Computed values

amorphous GeSe, reaction Ge-Ge + H2 → Ge-H + H-Ge of one molecule with one Ge-Ge bond, at one 2.52 Å bond picked as typical, with the attacked Ge bonded to 4 Ge, and the leaving Ge to 2 Se and 2 Ge at angles of 85°, 114° and 120° to the bond, with the molecule beside it, before it reacts | r²SCAN+rVV10 (remark: a learned potential made the glass) | Ge–Ge distance between the attacked center and the leaving atom 2.53 Å | separation between the Ge under attack and the incoming molecule's attacking H 3.90 Å | distance between the attacking H of the molecule and the transferred H 0.75 Å | leaving Ge–transferred H separation 3.73 Å